First-principles data

Compound, Case, Method, Remark, Change in zero-point energy on co-adsorption of the two molecules before they react [eV]
β-phase Si3N4 (0001) surface functionalized with NH2 at 6.0 groups/nm² and NH at 6.0 groups/nm², "etch step (*N)2HfF2 + HF(g) + H2O(g) → (*N)HfF3 + *NH + H2O(g) (HF breaking the Hf-N back bond, with H2O as the proton's relay; once the site has reacted with 1 HF; Hf in place of the reacting Si atom; the site also has a dative bond to *NH; the site also has a dative bond to *NH2), A_cell = 1.50 nm²", r²SCAN+rVV10, a proton is already shared or passed in the adsorbed state, 0.22